* Si0.5Ge0.5(100)(2×1) at 1 ML H coverage (one H on each dimer atom), reaction Si-H* + MoOCl4 → Si-(MoOCl4·H)*, surface cell area 1.22 nm²: optB88-vdW//r²SCAN+rVV10 (remark: not checked against measurements; one random arrangement of the alloy) reaction energy to the adsorbed products, relative to the separated reactants -0.62 eV
* clean Co(0001), reaction RuCpEt(CO)2 → C9H9O2Ru* + H* (by C-H scission; RuCpEt(CO)2 = dicarbonyl(cyclopentadienyl)(ethyl)ruthenium), surface cell area 0.84 nm²: RPBE//r²SCAN+rVV10 (remark: not checked against measurements) reaction energy to the adsorbed products, relative to the separated reactants 0.65 eV
* Ru(0001)-(2×2)-O (0.25 ML, hcp sites), reaction C3H9Si* → CH3* + C2H6Si* at a full inhibitor layer of (dimethylamino)trimethylsilane (bound by SiMe3(NMe2) → SiC3H9* + C2H6N*; 1.1 per nm²), surface cell area 1.76 nm²: r²SCAN+rVV10 (remark: this method missed its lab check on layers' densities and losses; the products may lie far above their lowest places) ΔE_rxn to the adsorbed products 0.81 eV
* bare TiN(100), reaction Hf(MeCp)2Me2 → Hf(MeCp)Me2* + MeCp* (Hf(MeCp)2Me2 = dimethylbis(methylcyclopentadienyl)hafnium), 1.78 nm² cell: RPBE//r²SCAN+rVV10 (remark: not checked against measurements) reaction energy to the adsorbed products, relative to the separated reactants 1.71 eV
* OH-terminated a-MoO3 (4.1 OH/nm²) as a model for molybdenum native oxide, reaction [C2H5O]* + HfCl4 → Cl* + [C2H5O]HfCl3 at a full inhibitor layer of ethanol (bound by EtOH + OH* → C2H5O* + H2O; 3.4 per nm²), less one molecule per cell,, surface cell area 1.46 nm²: HSE06-D3(BJ)//r²SCAN+rVV10 (remark: not checked against measurements; in the adsorbed product the ligand only bridges to the surface; one patch of a glass that a learned potential made; other bonds change too) reaction energy to the adsorbed products, relative to the separated reactants -1.45 eV
* hydroxylated monoclinic HfO2(-111), with 2.3 terminal OH and 2.3 bridging OH per nm², reaction C3H9OSi* + H* → C3H10OSi at a full inhibitor layer of (dimethylamino)trimethylsilane (bound by SiMe3(NMe2) + H* → SiC3H9* + C2H7N; 3.1 per nm²), 1.31 nm² cell: r²SCAN+rVV10 (remark: this method missed its lab check on layers' densities and losses) ΔE_rxn to the adsorbed products 0.65 eV, reaction energy ΔE, products fully separated 1.95 eV, ΔE_des (gaseous product) 1.30 eV
* disordered RuO2 layer on Ru(0001), with 3.8 OH per nm² (a model of ruthenium's native oxide), reaction Mo(NtBu)2(NMe2)2 → Mo(NtBu)2(NMe2)* + NMe2* (Mo(NtBu)2(NMe2)2 = bis(tert-butylimido)bis(dimethylamido)molybdenum), 1.57 nm² cell: RPBE//r²SCAN+rVV10 (remark: not checked against measurements; a structure isn't fully relaxed; its electronic state is in doubt; one patch of a glass that a learned potential made) energy change from isolated reactants to adsorbed products, surface annealed 1.33 eV
* bare W(110), reaction [C2H5S]* + Hf(NMe2)4 → NMe2* + [C2H5S]Hf(NMe2)3 (Hf(NMe2)4 = tetrakis(dimethylamido)hafnium) at a full inhibitor layer of diethyl disulfide (bound by Et2S2 → 2 C2H5S*; 2.7 per nm²), less one molecule per cell,, 1.48 nm² cell: optB88-vdW//r²SCAN+rVV10 (remark: not checked against measurements) reaction energy to the adsorbed products, relative to the separated reactants -0.43 eV, ΔE_rxn (separated reactants → separated products) 0.94 eV
* a-SiO2 with a surface OH coverage of 4.1 per nm², reaction [C6H5O]* + MoCl5 → Cl* + [C6H5O]MoCl4 at a full inhibitor layer of phenol (bound by phenol + OH* → C6H5O* + H2O; 4.1 per nm²), less one molecule per cell,, surface cell area 1.45 nm²: optB88-vdW//r²SCAN+rVV10 (remark: not checked against measurements; one patch of a glass that a learned potential made; the slab has a lower form) reaction energy to the adsorbed products, relative to the separated reactants -0.72 eV, ΔE_rxn (separated reactants → separated products) 0.51 eV
* hydroxylated wurtzite ZnO(0001) (5.6 bridging OH/nm²), reaction MoO2Cl2 → MoO2Cl* + Cl* at a full inhibitor layer of aniline (bound by aniline + OH* → C6H6N* + H2O; 4.9 per nm²), less one molecule per cell,, surface cell area 1.44 nm²: r²SCAN+rVV10 (remark: not checked against measurements; in the adsorbed product the ligand only bridges to the surface; other bonds change too; the polar slab has an unscreened field) reaction energy to the adsorbed products, relative to the separated reactants -1.63 eV
* bare c-TaN(100) (distorted), reaction Ru(EtCp)(dmpd) → C14H19Ru* + H* (by C-H scission, on the surface's metal atoms; Ru(EtCp)(dmpd) = (2,4-dimethylpentadienyl)(ethylcyclopentadienyl)ruthenium), surface cell area 1.54 nm²: optB88-vdW//r²SCAN+rVV10 (remark: not checked against measurements; its electronic state is in doubt; other bonds change too; the ideal slab's distortion is peculiar to this cell) reaction energy to the adsorbed products, relative to the separated reactants -2.50 eV
* a-Al2O3 with a surface OH coverage of 7.2 per nm², reaction MoCl5 → MoCl4* + Cl* at a full inhibitor layer of phenylphosphonic acid (bound by PhPO3H2 + OH* → PC6H6O3* + H2O; 3.6 per nm²), surface cell area 1.11 nm²: r²SCAN+rVV10 (remark: not checked against measurements; one patch of a glass that a learned potential made; the slab has a lower form) reaction energy to the adsorbed products, relative to the separated reactants 0.71 eV